Relaxed structures from a DFT study of C on Hf's site near the interface of monoclinic HfO2(001) on amorphous SiO2

They can include metastable forms and reference structures, such as a clean host or a free molecule. Learned potentials proposed many of the starting structures, and made any amorphous part.

A periodic cell (CHf49O178Si39, charge -1, net moment 1 μB), relaxed in r2SCAN:
267
Lattice="11.4649 0 0 0.1224 11.5557 0 0 0 26.6217" pbc="T T T"
O 0.486 4.077 0.049
O 3.462 11.401 0.048
O 10.448 1.806 0.126
O 3.089 8.721 0.099
O 1.148 6.758 0.167
O 6.259 4.164 0.322
O 2.803 2.376 0.521
O 9.603 5.345 0.486
O 7.394 0.26 0.62
Hf 5.635 11.348 0.581
O 0.686 9.508 0.665
O 5.279 6.821 0.844
Hf 10.37 9.052 1.001
Hf 0.759 2.235 1.24
Hf 7.859 4.473 1.292
Hf 9.08 0.742 1.409
Hf 4.815 3.12 1.361
O 3.863 5.15 1.489
Hf 0.238 5.653 1.541
Hf 2.419 10.02 1.478
C 4.755 6.02 1.608
Hf 6.905 8.053 1.693
O 1.237 0.386 1.819
O 5.804 9.703 1.813
O 8.318 2.653 1.852
O 10.679 7.339 2.065
O 5.489 1.48 2.335
O 7.711 6.178 2.443
O 10.117 10.704 2.452
O 0.95 3.786 2.55
O 3.211 8.506 2.724
O 8.573 8.664 2.722
O 10.79 1.777 2.75
O 6.306 4.007 2.843
O 3.902 11.056 2.758
O 1.644 6.216 2.941
O 3.559 2.971 3.143
O 10.264 5.081 3.185
O 8.102 0.544 3.295
O 1.176 9.762 3.327
O 5.888 7.636 3.492
Hf 0.224 0.01 3.644
Hf 7.138 2.289 3.708
Hf 9.492 6.948 3.709
Hf 4.771 9.381 3.722
Hf 2.515 4.622 3.835
Hf 3.94 1.112 3.983
Hf 10.817 3.37 4.138
Hf 6.252 5.729 4.133
Hf 1.781 7.97 4.125
Hf 8.655 10.3 4.112
O 1.932 0.849 4.422
O 6.637 10.064 4.45
O 8.837 3.029 4.536
O 4.275 5.392 4.489
O 11.197 7.543 4.603
O 5.817 1.326 5.025
O 1.255 3.655 5.138
O 8.183 5.932 5.105
O 10.526 10.566 5.084
O 3.653 8.242 5.222
O 11.139 1.484 5.364
O 6.578 3.783 5.404
O 8.922 8.395 5.385
O 4.328 10.748 5.351
O 2.046 6.069 5.494
O 3.56 2.137 5.874
O 1.35 8.979 5.948
O 8.254 11.327 5.939
O 10.464 4.424 5.961
O 5.935 6.599 6.05
Hf 1.573 1.743 6.3
Hf 10.835 8.635 6.341
Hf 6.251 10.97 6.272
Hf 8.447 4.077 6.351
Hf 3.914 6.378 6.405
Hf 9.889 0.428 6.71
Hf 5.291 2.765 6.711
Hf 0.725 5.083 6.825
Hf 7.676 7.356 6.776
Hf 3.097 9.659 6.752
O 8.957 2.258 7.148
O 6.687 9.131 7.103
O 2.126 11.462 7.056
O 4.36 4.552 7.175
O 11.301 6.881 7.28
O 6.187 1.066 7.655
O 1.622 3.371 7.733
O 10.865 10.291 7.669
O 8.555 5.672 7.783
O 3.986 7.964 7.808
O 4.764 10.53 7.943
O 0.082 1.299 7.974
O 6.997 3.644 8.013
O 9.324 8.21 8.046
O 2.427 5.928 8.09
O 8.806 0.095 8.533
O 4.237 2.428 8.539
O 1.991 9.308 8.532
O 11.114 4.717 8.654
O 6.638 7.039 8.695
Hf 7.895 1.886 8.903
Hf 5.653 8.818 8.947
Hf 1.07 11.119 8.887
Hf 3.304 4.217 8.99
Hf 10.207 6.54 9.086
Hf 4.691 0.606 9.283
Hf 0.142 2.9 9.385
Hf 7.08 5.216 9.442
Hf 9.369 9.848 9.357
Hf 2.481 7.566 9.471
O 2.694 0.251 9.685
O 7.381 9.542 9.736
O 9.618 2.443 9.891
O 5.078 4.89 9.888
O 0.512 7.109 9.952
O 11.247 10.13 10.226
O 6.574 0.843 10.259
O 2.004 3.178 10.32
O 8.939 5.4 10.434
O 4.415 7.739 10.42
O 7.315 3.3 10.549
O 5.123 10.236 10.526
O 0.445 0.995 10.564
O 2.815 5.603 10.671
O 9.673 7.931 10.744
O 4.303 1.631 11.077
O 2.097 8.854 11.136
O 8.954 10.965 11.15
O 11.237 3.875 11.281
Hf 2.304 1.204 11.533
O 6.695 6.121 11.544
Hf 9.198 3.634 11.602
Hf 7.049 10.458 11.607
Hf 4.694 5.923 11.653
Hf 0.107 8.262 11.728
Hf 6.117 2.197 11.799
Hf 10.737 11.538 11.846
Hf 3.846 9.466 11.915
Hf 1.544 4.587 12.044
Hf 8.407 7.027 12.367
O 7.522 8.758 12.382
O 3.027 11.151 12.379
O 4.992 3.846 12.523
O 1.455 6.896 12.607
O 10.985 9.842 12.739
O 9.626 1.654 12.82
O 7.193 0.67 12.892
O 2.518 2.882 12.854
O 4.004 7.717 13.03
O 7.591 3.076 13.061
O 9.352 4.924 13.122
O 5.458 10.49 13.104
O 0.681 0.657 13.165
O 10.477 7.067 13.171
O 3.278 5.393 13.305
O 4.757 1.573 13.615
Si 3.974 3.076 13.556
Si 2.713 6.888 13.617
Si 8.232 1.709 13.658
O 0.479 4.783 13.679
Si 10.589 5.588 13.949
Si 5.02 0.031 14.252
O 1.597 9.825 14.283
O 8.082 6.921 14.357
Si 0.827 11.291 14.481
O 3.82 3.447 15.079
O 2.312 7.407 15.104
O 3.929 10.993 15.103
O 10.793 11.027 15.1
O 8.182 1.687 15.285
O 6.12 0.251 15.406
O 10.431 5.422 15.557
Si 1.6 8.797 15.551
O 8.947 9.116 15.571
O 1.534 0.428 15.716
Si 8.214 7.66 15.762
O 11.51 8.614 15.931
Si 10.349 9.759 16.021
Si 6.869 1.397 16.245
Si 2.899 11.125 16.323
O 5.974 2.754 16.438
O 6.74 7.854 16.375
Si 4.569 3.587 16.488
O 4.71 5.183 16.697
O 2.403 9.613 16.716
O 8.991 6.886 16.992
Si 10.242 5.869 17.093
O 10.264 10.27 17.537
O 3.438 0.337 17.571
O 3.531 2.997 17.568
O 0.099 6.628 17.64
O 4.551 7.736 17.62
O 7.193 0.794 17.713
Si 6.071 8.322 17.75
O 6.335 9.905 17.842
Si 4.166 6.173 17.867
O 2.588 6.041 18.088
O 10.032 4.66 18.2
Si 3.102 1.693 18.405
O 1.529 1.683 18.741
Si 7.039 11.076 18.71
Si 1.189 6.387 18.801
O 6.643 7.682 19.139
Si 10.08 10.556 19.102
O 4.964 5.644 19.169
O 8.476 10.684 19.369
O 10.764 0.347 19.469
O 4.019 1.724 19.718
Si 10.727 4.356 19.669
O 0.678 5.146 19.705
O 1.335 7.699 19.711
Si 0.403 1.443 19.887
O 5.95 11.347 19.871
O 11.027 2.811 19.996
Si 6.13 6.401 19.984
O 10.747 9.363 19.979
O 7.369 5.409 20.226
O 1.817 10.121 20.5
Si 0.729 8.909 20.577
Si 4.845 0.757 20.707
O 9.794 4.862 20.891
O 1.193 0.989 21.25
O 5.434 6.784 21.405
O 5.886 1.653 21.545
Si 8.312 5.008 21.482
Si 2.213 11.222 21.64
O 3.819 11.532 21.572
O 5.225 4.154 21.855
O 7.754 3.59 22.099
O 0.567 8.489 22.13
Si 6.254 2.999 22.337
Si 5.004 5.641 22.473
O 8.245 6.218 22.571
O 3.493 5.698 22.976
O 1.786 10.589 23.082
Si 0.889 9.264 23.531
O 5.974 5.78 23.759
O 6.019 2.59 23.889
Si 7.342 6.623 23.877
O 6.956 8.18 24.041
O 10.952 9.736 24.168
O 10.151 0.615 24.361
O 11.101 3.005 24.441
O 1.666 4.604 24.355
O 8.355 10.26 24.436
Si 3.147 5.205 24.491
O 3.491 1.58 24.58
O 1.617 8.283 24.558
O 10.715 5.58 24.765
Si 4.783 2.549 24.907
Si 9.843 10.671 24.857
O 4.147 4.035 25.033
Si 0.264 4.369 25.073
Si 7.171 9.378 25.143
Si 11.042 1.613 25.226
O 8.138 6.095 25.178
O 3.285 6.468 25.442
O 5.92 10.331 25.509
O 1.113 1.161 25.689
Si 9.643 6.293 25.759
Si 2.239 7.629 25.937
Si 2.75 1.178 25.98
O 10.005 7.807 26.062
O 5.236 1.877 26.334
O 9.859 10.741 26.479
O 7.576 8.655 26.557

A periodic cell (CHf49O178Si39, charge -3, net moment 1 μB), relaxed in r2SCAN:
267
Lattice="11.4649 0 0 0.1224 11.5557 0 0 0 26.6217" pbc="T T T"
O 0.48 4.073 0.037
O 3.464 11.405 0.045
O 10.459 1.798 0.114
O 1.145 6.743 0.144
O 3.079 8.733 0.098
O 6.278 4.158 0.313
O 2.791 2.386 0.508
O 9.595 5.338 0.457
O 7.4 0.245 0.63
Hf 5.625 11.371 0.633
O 0.671 9.482 0.701
Hf 10.342 9.044 1.017
O 5.264 6.747 1.09
Hf 0.763 2.233 1.24
Hf 7.863 4.465 1.301
Hf 9.085 0.744 1.415
Hf 4.819 3.159 1.395
Hf 0.234 5.654 1.543
Hf 2.413 10.019 1.495
Hf 6.857 8.028 1.681
O 1.238 0.384 1.812
O 8.35 2.644 1.837
O 3.935 5.099 1.758
O 5.787 9.7 1.801
C 4.925 5.957 2.021
O 10.66 7.324 2.043
O 5.499 1.47 2.333
O 7.74 6.185 2.427
O 10.127 10.707 2.446
O 0.951 3.793 2.526
O 10.804 1.781 2.749
O 3.213 8.516 2.741
O 8.578 8.675 2.698
O 3.909 11.062 2.742
O 6.351 3.955 2.837
O 1.622 6.237 2.931
O 3.54 2.913 3.161
O 10.268 5.083 3.175
O 8.134 0.55 3.299
O 1.183 9.776 3.338
O 6.006 7.748 3.592
Hf 0.22 0.016 3.654
Hf 7.152 2.279 3.726
Hf 9.455 6.95 3.703
Hf 4.781 9.384 3.737
Hf 2.554 4.636 3.773
Hf 3.945 1.094 3.998
Hf 10.833 3.383 4.137
Hf 6.17 5.749 4.053
Hf 1.772 7.972 4.137
Hf 8.651 10.292 4.11
O 1.931 0.836 4.429
O 6.63 10.159 4.427
O 8.853 3.033 4.527
O 4.253 5.336 4.573
O 11.176 7.575 4.582
O 5.82 1.328 5.033
O 1.278 3.665 5.111
O 8.186 5.938 5.093
O 10.525 10.579 5.082
O 3.651 8.246 5.228
O 11.141 1.496 5.363
O 6.581 3.768 5.391
O 8.902 8.415 5.369
O 4.321 10.749 5.354
O 2.034 6.099 5.477
O 3.565 2.117 5.892
O 10.472 4.421 5.956
O 5.912 6.601 6.043
O 1.342 8.985 5.955
O 8.26 11.317 5.957
Hf 1.576 1.756 6.297
Hf 8.434 4.086 6.333
Hf 10.818 8.647 6.333
Hf 6.252 10.992 6.277
Hf 3.904 6.378 6.416
Hf 9.88 0.455 6.72
Hf 5.297 2.78 6.715
Hf 7.647 7.352 6.745
Hf 0.729 5.099 6.803
Hf 3.091 9.666 6.756
O 8.932 2.26 7.133
O 6.67 9.142 7.077
O 2.118 11.469 7.056
O 4.352 4.554 7.184
O 11.291 6.891 7.256
O 6.186 1.078 7.659
O 1.621 3.387 7.722
O 10.861 10.303 7.67
O 8.553 5.682 7.768
O 3.977 7.98 7.815
O 4.759 10.542 7.944
O 0.085 1.315 7.974
O 6.987 3.658 7.99
O 9.319 8.225 8.032
O 2.422 5.943 8.081
O 4.238 2.443 8.548
O 1.984 9.321 8.536
O 8.827 0.123 8.56
O 11.136 4.75 8.649
O 6.631 7.066 8.668
Hf 7.879 1.904 8.935
Hf 5.652 8.83 8.937
Hf 1.062 11.133 8.885
Hf 3.304 4.229 8.988
Hf 10.197 6.55 9.075
Hf 4.699 0.623 9.287
Hf 0.148 2.928 9.379
Hf 7.091 5.233 9.421
Hf 9.375 9.857 9.352
Hf 2.477 7.574 9.467
O 2.692 0.25 9.681
O 7.387 9.555 9.721
O 9.622 2.546 9.802
O 5.05 4.956 9.852
O 0.504 7.134 9.939
O 6.574 0.803 10.247
O 11.255 10.132 10.233
O 2.024 3.172 10.318
O 8.932 5.455 10.44
O 4.403 7.751 10.418
O 7.215 3.421 10.512
O 5.128 10.23 10.531
O 0.438 1.004 10.568
O 2.783 5.611 10.672
O 9.674 7.956 10.737
O 4.326 1.611 11.085
O 2.094 8.855 11.14
O 8.968 10.953 11.162
O 11.242 3.845 11.283
Hf 2.328 1.202 11.516
O 6.676 6.143 11.531
Hf 9.133 3.548 11.575
Hf 4.69 5.915 11.633
Hf 7.059 10.447 11.609
Hf 0.105 8.266 11.719
Hf 6.201 2.184 11.794
Hf 3.85 9.46 11.907
Hf 10.744 11.539 11.855
Hf 1.532 4.562 12.034
Hf 8.417 6.991 12.31
O 7.532 8.738 12.362
O 3.028 11.145 12.379
O 5.016 3.859 12.499
O 1.439 6.911 12.623
O 11.009 9.846 12.758
O 9.658 1.633 12.879
O 2.54 2.869 12.851
O 7.222 0.607 12.951
O 3.999 7.722 13.036
O 9.321 4.907 13.086
O 5.461 10.466 13.118
O 0.691 0.656 13.182
O 7.566 3.061 13.156
O 10.464 7.051 13.159
O 3.269 5.39 13.299
Si 4.011 3.067 13.515
O 4.794 1.57 13.612
Si 2.71 6.883 13.607
Si 8.244 1.681 13.678
O 0.469 4.771 13.676
Si 10.56 5.555 13.906
Si 5.041 0.032 14.241
O 8.06 6.896 14.33
O 1.608 9.823 14.298
Si 0.826 11.283 14.484
O 3.86 3.445 15.046
O 2.325 7.397 15.11
O 3.927 11.025 15.094
O 10.799 11.014 15.123
O 8.202 1.65 15.319
O 6.108 0.238 15.438
O 10.399 5.388 15.528
O 8.963 9.083 15.543
Si 1.619 8.787 15.552
O 1.52 0.414 15.74
Si 8.207 7.637 15.72
O 11.532 8.607 15.954
Si 10.352 9.732 16.014
Si 6.877 1.385 16.251
Si 2.904 11.121 16.314
O 6.741 7.867 16.356
O 5.989 2.749 16.458
Si 4.582 3.577 16.46
O 4.71 5.175 16.691
O 2.433 9.602 16.716
O 8.97 6.862 16.97
Si 10.217 5.841 17.055
O 3.53 2.989 17.536
O 10.219 10.218 17.541
O 3.43 0.325 17.581
O 0.078 6.594 17.612
O 4.553 7.726 17.613
O 7.189 0.79 17.732
Si 6.075 8.312 17.735
Si 4.157 6.165 17.851
O 6.335 9.893 17.863
O 2.576 6.043 18.073
O 10.01 4.64 18.181
Si 3.103 1.696 18.387
O 1.53 1.707 18.733
Si 7.033 11.074 18.721
Si 1.167 6.375 18.773
O 6.645 7.656 19.121
Si 10.067 10.546 19.096
O 4.939 5.635 19.163
O 10.768 0.341 19.418
O 8.469 10.689 19.392
Si 10.706 4.348 19.648
O 4.019 1.738 19.703
O 0.661 5.133 19.683
O 1.298 7.691 19.684
Si 0.394 1.441 19.861
O 5.941 11.348 19.88
O 11.006 2.801 19.983
Si 6.115 6.385 19.969
O 10.736 9.373 19.998
O 7.347 5.385 20.21
O 1.817 10.106 20.485
Si 0.722 8.899 20.572
Si 4.835 0.771 20.701
O 9.777 4.861 20.87
O 1.173 0.975 21.226
O 5.422 6.785 21.386
O 5.872 1.667 21.543
Si 8.296 5.014 21.472
Si 2.2 11.215 21.624
O 3.802 11.543 21.554
O 5.22 4.162 21.855
O 7.746 3.597 22.1
O 0.581 8.47 22.122
Si 6.244 3.007 22.347
Si 4.996 5.652 22.47
O 8.224 6.244 22.533
O 3.484 5.71 22.964
O 1.777 10.582 23.062
Si 0.883 9.255 23.529
O 5.974 5.803 23.744
O 6.019 2.595 23.893
Si 7.339 6.656 23.861
O 6.944 8.209 24.029
O 10.934 9.733 24.128
O 10.16 0.611 24.349
O 1.665 4.612 24.344
O 11.112 2.998 24.428
O 8.348 10.27 24.433
Si 3.144 5.218 24.489
O 3.497 1.59 24.577
O 1.615 8.292 24.56
O 10.713 5.577 24.744
Si 4.784 2.56 24.924
Si 9.841 10.669 24.852
O 4.152 4.05 25.007
Si 0.263 4.368 25.069
O 8.151 6.111 25.134
Si 11.054 1.606 25.22
Si 7.157 9.4 25.158
O 3.292 6.488 25.422
O 5.918 10.36 25.525
O 1.123 1.145 25.661
Si 9.647 6.298 25.746
Si 2.241 7.629 25.948
Si 2.756 1.182 25.981
O 10.007 7.812 26.041
O 5.228 1.896 26.345
O 7.567 8.646 26.548
O 9.872 10.734 26.466

A periodic cell (CHf49O178Si39, charge -2), relaxed in r2SCAN:
267
Lattice="11.4649 0 0 0.1224 11.5557 0 0 0 26.6217" pbc="T T T"
O 10.52 1.845 0.086
O 0.53 4.056 0.098
O 1.063 6.675 0.089
O 2.896 8.738 0.115
O 7.912 8.848 0.083
O 3.506 11.347 0.109
O 6.207 4.214 0.325
O 5.459 7.157 0.344
O 2.768 2.303 0.507
O 9.634 5.291 0.505
O 0.565 9.239 0.541
O 7.453 0.237 0.644
Hf 5.658 11.404 0.714
Hf 9.996 8.994 0.945
Hf 0.789 2.224 1.254
Hf 7.817 4.462 1.267
Hf 9.132 0.766 1.398
Hf 4.73 3.251 1.43
Hf 0.2 5.621 1.57
Hf 6.764 7.957 1.612
Hf 2.404 10.036 1.559
O 1.184 0.308 1.788
O 8.312 2.644 1.829
O 3.607 4.793 1.83
O 5.846 9.688 1.874
O 10.584 7.337 1.982
O 5.511 1.438 2.391
O 7.69 6.164 2.418
O 10.092 10.657 2.395
O 0.9 3.75 2.571
O 10.792 1.735 2.746
O 3.193 8.504 2.743
O 8.536 8.64 2.688
O 3.907 10.992 2.746
O 6.31 3.999 2.852
O 1.539 6.257 2.937
O 10.261 5.087 3.202
O 8.139 0.529 3.3
O 3.523 2.773 3.266
O 1.124 9.718 3.269
O 5.804 7.526 3.406
Hf 2.681 4.63 3.572
Hf 0.323 11.53 3.641
Hf 7.13 2.252 3.687
Hf 9.472 6.944 3.676
Hf 4.782 9.313 3.728
Hf 3.977 1.014 4.031
Hf 10.86 3.361 4.142
Hf 1.767 7.929 4.125
Hf 8.641 10.265 4.078
Hf 6.276 5.681 4.153
O 1.926 0.743 4.434
O 8.846 3.016 4.519
O 4.316 5.346 4.546
O 6.64 9.996 4.47
O 11.17 7.566 4.563
O 5.86 1.279 5.062
O 1.286 3.619 5.13
O 8.185 5.909 5.096
O 10.512 10.532 5.057
O 3.663 8.211 5.233
O 11.129 1.452 5.347
O 6.582 3.753 5.407
O 8.907 8.372 5.376
O 4.346 10.693 5.358
O 2.049 6.105 5.48
O 3.589 2.015 5.942
O 1.343 8.981 5.931
O 8.26 11.284 5.936
O 10.477 4.402 5.955
O 5.945 6.606 6.045
Hf 1.578 1.734 6.263
Hf 8.468 4.039 6.323
Hf 10.832 8.608 6.32
Hf 6.265 10.938 6.28
Hf 3.906 6.344 6.388
Hf 9.89 0.399 6.688
Hf 5.303 2.729 6.718
Hf 3.093 9.631 6.748
Hf 0.777 5.045 6.758
Hf 7.685 7.33 6.77
O 8.961 2.224 7.142
O 6.705 9.107 7.125
O 2.127 11.433 7.064
O 4.372 4.519 7.182
O 11.301 6.845 7.239
O 6.203 1.032 7.677
O 1.651 3.344 7.736
O 10.867 10.27 7.653
O 8.562 5.645 7.77
O 3.99 7.941 7.817
O 4.771 10.505 7.947
O 0.086 1.286 7.958
O 7.013 3.614 8.011
O 9.338 8.184 8.04
O 2.435 5.902 8.076
O 8.813 0.067 8.53
O 1.985 9.279 8.526
O 4.275 2.412 8.573
O 11.134 4.689 8.629
O 6.647 7.012 8.699
Hf 7.904 1.857 8.895
Hf 5.66 8.79 8.941
Hf 1.078 11.102 8.863
Hf 3.313 4.19 8.978
Hf 10.231 6.5 9.047
Hf 4.703 0.577 9.284
Hf 9.375 9.821 9.343
Hf 0.157 2.881 9.362
Hf 7.095 5.186 9.421
Hf 2.491 7.539 9.453
O 2.704 0.221 9.69
O 7.391 9.511 9.744
O 9.631 2.422 9.886
O 5.092 4.874 9.887
O 0.519 7.092 9.931
O 11.248 10.103 10.214
O 6.586 0.814 10.267
O 2.013 3.149 10.324
O 8.948 5.37 10.416
O 4.42 7.711 10.426
O 7.323 3.275 10.545
O 5.132 10.209 10.526
O 0.453 0.972 10.55
O 2.819 5.577 10.656
O 9.679 7.899 10.743
O 4.315 1.592 11.095
O 2.102 8.839 11.124
O 8.961 10.945 11.146
O 11.246 3.864 11.27
Hf 2.31 1.182 11.525
Hf 9.209 3.621 11.583
Hf 4.707 5.908 11.632
O 6.708 6.106 11.553
Hf 7.058 10.437 11.602
Hf 0.108 8.247 11.703
Hf 6.129 2.176 11.793
Hf 10.743 11.519 11.824
Hf 3.842 9.451 11.907
Hf 1.554 4.565 12.028
Hf 8.417 7.013 12.36
O 7.54 8.746 12.395
O 3.033 11.135 12.394
O 5.001 3.822 12.51
O 1.456 6.878 12.581
O 11.003 9.83 12.73
O 9.638 1.634 12.815
O 7.201 0.652 12.895
O 2.526 2.861 12.857
O 3.997 7.724 13.043
O 7.604 3.061 13.057
O 9.361 4.916 13.108
O 5.469 10.473 13.1
O 0.686 0.644 13.151
O 10.485 7.061 13.179
O 3.287 5.387 13.282
Si 3.986 3.058 13.545
O 4.761 1.556 13.638
Si 8.244 1.693 13.649
Si 2.708 6.875 13.597
O 0.49 4.77 13.673
Si 10.599 5.575 13.936
Si 5.028 0.007 14.249
O 1.595 9.799 14.274
O 8.081 6.912 14.365
Si 0.831 11.27 14.457
O 3.855 3.486 15.057
O 2.284 7.375 15.089
O 3.945 10.952 15.105
O 10.797 11.022 15.085
O 8.189 1.671 15.279
O 6.129 0.222 15.408
O 10.427 5.401 15.547
Si 1.587 8.769 15.538
O 8.937 9.127 15.56
O 1.544 0.4 15.696
Si 8.219 7.663 15.758
O 11.495 8.607 15.927
Si 10.343 9.761 16.006
Si 6.878 1.374 16.235
Si 2.899 11.087 16.307
O 5.975 2.724 16.438
O 6.756 7.86 16.403
Si 4.578 3.567 16.48
O 2.397 9.578 16.705
O 4.747 5.15 16.753
O 9.02 6.905 16.985
Si 10.254 5.868 17.076
O 3.505 2.959 17.516
O 10.254 10.283 17.52
O 3.423 0.297 17.565
O 0.134 6.601 17.607
O 4.554 7.715 17.626
O 7.209 0.782 17.707
Si 6.063 8.33 17.764
Si 4.188 6.152 17.901
O 6.294 9.918 17.857
O 2.608 5.999 18.11
O 10.025 4.677 18.2
Si 3.074 1.666 18.368
O 1.498 1.661 18.692
Si 7.029 11.08 18.715
Si 1.201 6.375 18.79
Si 10.069 10.551 19.087
O 4.975 5.667 19.225
O 6.627 7.721 19.171
O 8.465 10.658 19.363
O 10.734 0.35 19.466
O 3.979 1.725 19.685
Si 10.714 4.364 19.668
O 0.663 5.162 19.714
O 1.353 7.707 19.672
Si 0.387 1.442 19.857
O 10.758 9.358 19.946
O 5.961 11.392 19.884
O 11.025 2.816 19.966
Si 6.122 6.453 20.041
O 7.376 5.492 20.302
Si 0.744 8.912 20.541
O 1.824 10.133 20.467
Si 4.829 0.801 20.695
O 9.785 4.842 20.897
O 1.19 1 21.213
O 5.837 1.758 21.497
Si 8.329 5.056 21.539
O 5.42 6.848 21.453
O 3.691 0.002 21.56
Si 2.209 11.236 21.613
O 5.14 4.218 21.966
O 7.705 3.657 22.132
O 0.585 8.479 22.09
Si 6.206 3.055 22.374
Si 5.045 5.731 22.57
O 8.378 6.267 22.626
O 1.754 10.601 23.043
O 3.62 5.946 23.248
Si 0.792 9.318 23.474
O 6.145 5.765 23.738
O 6.042 2.518 23.893
Si 7.465 6.653 23.943
O 10.816 9.839 23.963
O 7.198 8.219 24.172
O 10.172 0.737 24.32
O 11.453 2.986 24.42
O 8.309 10.454 24.491
O 3.539 1.479 24.604
O 1.798 4.898 24.573
O 1.38 8.385 24.633
Si 3.336 5.278 24.708
O 10.708 5.444 24.745
Si 9.838 10.799 24.806
Si 4.824 2.456 24.944
O 4.186 3.935 24.984
Si 0.4 4.395 25.132
Si 11.166 1.619 25.207
O 8.171 6.024 25.247
Si 7.279 9.444 25.27
O 1.156 0.98 25.66
O 5.962 10.256 25.687
Si 9.701 6.203 25.761
C 4.842 7.114 25.829
O 3.788 6.253 25.929
Si 2.777 1.088 25.997
O 10.082 7.732 25.956
Si 1.477 8.168 26.262
O 5.254 1.856 26.388
O 9.998 10.784 26.42
